DFT results

Ba2ZrTiO6 (P4/mmm, tetragonal), (110)-plane biaxial strain: -2% | r2SCAN | cell parameter a: 5.765 Å | unit cell dimension c: 4.044 Å | density ρ: 6.301 g/cm^3 | mean nearest-neighbor separation: 2.159 Å | minimum distance from Ti to its nearest neighbors: 1.936 Å | distance from Ti to its farthest first-shell neighbor: 2.022 Å
Ti3HfCN3 (R3m), +1.5% biaxial strain in the (0001) plane | r2SCAN | cell parameter a: 3.119 Å | unit cell dimension c: 29.72 Å | density ρ: 7.485 g/cm^3 | mean nearest-neighbor separation: 2.168 Å | minimum distance from N to its nearest neighbors: 2.138 Å | distance from N to its farthest first-shell neighbor: 2.226 Å
CuBiSbCl (R3m, rhombohedral), at a pressure of 1 GPa | PBE | cell parameter a: 4.069 Å | unit cell dimension c: 25.45 Å | density ρ: 5.866 g/cm^3 | mean nearest-neighbor separation: 2.581 Å | first-shell ⟨d⟩ at the Sb site: 2.557 Å
Cd4Hg2SeS5 (P3m1, trigonal), (11-20)-plane biaxial strain: +4.5% | PBEsol | cell parameter a: 4.260 Å | unit cell dimension c: 21.29 Å | density ρ: 5.668 g/cm^3 | mean nearest-neighbor separation: 2.575 Å | minimum distance from Hg to its nearest neighbors: 2.585 Å | distance from Hg to its farthest first-shell neighbor: 2.601 Å
ZrTiSe4 (P2/m, monoclinic) | r2SCAN+D3(BJ) | cell parameter a: 6.083 Å | b-axis length: 3.670 Å | unit cell dimension c: 6.361 Å | density ρ: 5.320 g/cm^3 | mean nearest-neighbor separation: 2.590 Å | interaxial angle β in the conventional cell: 90.05 °
CoAl (P213, cubic), (111)-plane biaxial strain: +3.6% | PBEsol | cell parameter a: 4.613 Å | density ρ: 5.829 g/cm^3 | mean nearest-neighbor separation: 2.395 Å | minimum distance from Al to its nearest neighbors: 2.346 Å | distance from Al to its farthest first-shell neighbor: 2.933 Å | (111) out-of-plane strain: -2.822 %; vs expt.: unstrained CoAl (B2, Pm-3m): density = 6.14 g/cm³ (from lattice parameters)
RuCo3NiSi10 (Imm2, orthorhombic), (001)-plane biaxial strain: +2% | r2SCAN | cell parameter a: 3.852 Å | b-axis length: 5.554 Å | unit cell dimension c: 18.59 Å | density ρ: 5.154 g/cm^3 | mean nearest-neighbor separation: 2.315 Å | minimum distance from Co to its nearest neighbors: 2.297 Å
Al2B2N3Sb (Amm2, orthorhombic) | PBEsol | cell parameter a: 2.917 Å | b-axis length: 7.666 Å | unit cell dimension c: 10.14 Å | density ρ: 3.507 g/cm^3 | mean nearest-neighbor separation: 1.661 Å | minimum distance from B to its nearest neighbors: 1.432 Å